Computed values

formula	space group	system	functional	remark	result
HfO2:Ce (Pca2₁, Ce on 6.25% of cation sites)	-	(001) film, biaxial strain ε = +2%, one quasi-random cation arrangement in a Hf30Ce2O64 cell	r2SCAN+rVV10	-	density 9.999 g/cm³; effective polar phonon frequency 280 cm-1
AlAs	-	tungsten-for-aluminum substitution (WAl)	HSE	spin-orbit coupling matters here, and is left out; less sure for a partly filled d or f shell	transition level above valence band (+1/0) 1.34 eV; transition level below conduction band (+1/0) 0.75 eV; transition level above valence band (0/-1) 1.92 eV; transition level below conduction band (0/-1) 0.17 eV
adlayer of NH2 on Si-terminated IrSi(011) (axes b < a < c)	-	surface cell area 1.57 nm²	rev-vdW-DF2	not checked against measurements; the surface itself rearranges; may be far too high, as forms that rebuild the surface were set aside	mean formation energy per adsorbate (14.6 per nm², against NH3(g) and H2(g)) -0.02 eV
InGaZnO4	P2/m	Al on Ga's site next to interstitial F, Ga and Zn ordered in rows, charge +2, spin 3/2, about C1 symmetry, nucleus: F with 1 Al at 1.84 Å and 2 Zn at 2.01 to 2.03 Å, part of the defect, 2.28 Å from the atom with the most spin	HSE	in a test radical the isotropic part was over 25% off the all-electron value	principal ¹⁹F hyperfine value (smallest in size) 10.2 MHz; principal ¹⁹F hyperfine value (middle in size) -13.5 MHz; principal ¹⁹F hyperfine value (largest in size) 28.2 MHz; core-polarization part of the isotropic ¹⁹F hyperfine coupling -13.1 MHz
gas-phase reaction Hf(OMe)4 + NH3 → Hf(NH2)(OMe)3 + MeOH	-	-	ωB97M(2)//PBE0-D3(BJ)	not checked against measurements; the saddle lies below the separated products; the barrier from the reactants' complex may be much higher	activation enthalpy at 298 K (one step, from separated reactants) 36.2 kJ/mol
bare amorphous Al2O3 substrate	-	reaction HfCl4 → HfCl3* + Cl*, 1.11 nm² supercell	r2SCAN+rVV10	one patch of a glass that a learned potential made	Bader charge of the reacting Al atom at the transition state 2.57 e; Bader charge of the reacting O atom at the transition state -1.66 e; Bader charge of the reacting Hf atom at the transition state 2.53 e; Bader charge of the reacting Cl atom at the transition state -0.67 e
(0001)-oriented β-Si3N4 with 6.0 NH2 and 6.0 NH surface species per nm²	-	band of the symmetric N-H stretch of hydrogen-bonded NH2 bonded to Si (the higher in wavenumber of 2 such; 2 modes per cell) at the reacting site after the step N-MoF5* + N2H4 → N-MoF4(NHNH2)* + HF (earlier: MoF6 binds at N-H and loses F as HF; one surface proton had also moved), cell area 1.5 nm²	GGA-PBEsol	not checked against measurements; the product may have lower forms; rough, from few k-points	infrared intensity (per cell, summed over both in-plane directions) 360 km/mol
the reaction cyclo[CH(O)CHCHCHCHCH]* → cyclo[CCHCHCH(O)CHCH]* + H* on Mo(110)	-	-	r2SCAN+rVV10//rev-vdW-DF2	the same calculation in rev-vdW-DF2 missed its lab check	activation barrier from the adsorbed reactant 1.10 eV
polar Pca2₁ HfO2 containing Ba on 9.38% of cation sites together with compensating O-site vacancies on 4.69% of O sites	-	zero stress, single Hf29Ba3O61 SQS, single domain, axis 1 ∥ long axis, axis 3 ∥ P (fluorite reference)	r2SCAN+rVV10	not checked against measurements; a more distorted form of the stress-free polar phase is lower	elastic constant C44 81 GPa; elastic constant C55 75 GPa; elastic constant C66 103 GPa
Sn-O bond breaking by Cl⁻(aq) in SnO2 modeled as a Sn(OH)3-OSn(OH)3 cluster	-	pathway with the entering group first bound to the metal, at 1 M etchant with 3 more explicit waters	ωB97M-V/SMD//B3LYP-D4	this method missed its lab check; the change with temperature is unreliable; the metal has fewer neighbors than in many solids, so may react far more easily than its film; the metal may hold too few waters; ωB97M-V's barriers on metals are below measured ones; forms with a further bridge, which can be much lower, were left out	Gibbs energy barrier at 80 °C (largest rise from the reactants or any minimum reached first) 47.2 kJ/mol; log10 of the Eyring rate per bond in s⁻¹ (80 °C, 1 mol/L of etchant) 5.9
Ta(CH3O)(NH3) adsorbed on N-terminated ε-TaN(10-11)	-	-	rev-vdW-DF2	-	net Bader charge on the adsorbate 1.00 e; work function change on adsorption (one adsorbate per 1.12 nm²) -1.02 eV; highest harmonic wavenumber of the adsorbate 3396 cm-1
Si(001)/Si4O5N2 interface	-	Si dangling bond (backed by three Si, a model of the Pb1 centre) near the interface, 1.0 Å into the Si from interface 2, total charge 0, reaction: Si-H + HF → Si-F + H2	RPBE	one path at one site in one model; not checked against measurements	forward barrier 1.21 eV; reverse barrier 1.65 eV; reaction energy (final less initial state) -0.44 eV